DFT results

## m-ZrO$_{2}$, Te$_{\mathrm{O}}$ defect, charge +1, spin 1/2, on the O site with 3 Zr at a mean 2.09 Å, about C1 symmetry, nucleus: Zr with 6 O at 2.04 to 2.31 Å and 1 Te at 2.71 Å, 2.71 Å from the atom with the most spin
DD-PBE0 on HSE06 geometries results
remark: this charge is never the stable one; the isotropic part is numerically unsure by about 3 MHz; the isotropic part lacks core polarization
isotropic component of the ⁹¹Zr hyperfine tensor: -60.0 MHz